Computed values

Compound  Symmetry  System  Theory  Remark  Result
Ir1 P1 Te1 (001) surface  P2₁/c  film thickness 9.1 Å  DFT-HSE06  -  ionisation energy 4.9 eV
In1 S1  R-3m  isolated sheet, layer count 4  rVV10  -  CBM depth below vacuum 5.3 eV
Ni4Cu5  I4/mmm  -  PET-OMat-S (machine-learned potential)  -  elastic constant C44 102.6 GPa; Voigt-Reuss-Hill Poisson ratio ν_VRH 0.321; longitudinal wave velocity of the polycrystalline aggregate 5.400 km s⁻¹; transverse acoustic velocity vT in polycrystalline form 2.773 km s⁻¹; θD from elastic constants 412.6 K
Co2 Fe6 Pt1  Immm  -  EAM (force field)  -  θD from elastic constants 411.9 K
Zr₃AlC₂ MAX phase  P6₃/mmc  B on the C site (B(C)), 1 of 16 replaced  DFT-PBEsol  -  substitution energy E_sub 1.3 eV
B2 N1 P1  Amm2  -  rev-vdW-DF2  -  cell volume per atom 12 Å^3/atom
PbTi2SnO6  Amm2  -  N12  -  K0 70 GPa
Hf2Fe3Sn  P63/mmc  (10-10) surface, 4.4 Å film  DFT-HSE06  doubtful  WF 3.8 eV
La3CuO6  P2/m  (110) surface, 9.5 Å film  DFT-r2SCAN  -  surface energy γ 0.8 J m⁻²
Ag2 B1 In1 Se4  I-4  P on the Se site (P(Se)), 1 of 16 replaced  DFT-PBEsol  doubtful: a missing or small moment may come from starting with too little spin, or none  calculated widest band gap in the vicinity of the Fermi level 0.420 eV; calculated energy gap between occupied and unoccupied states 0.000 eV
Mg1 O6 Zn5 (100) surface  C2/m  film thickness 19.1 Å  r2SCAN+D4  -  surface energy γ 1.1 J m⁻²
In3AlN4  P3m1  Sn substituting for Al (site 2 of 2), 25% Sn  DFT-PBEsol  doubtful  total magnetic moment per cell 0.118 μB; maximum atom-resolved spin moment 0.023 μB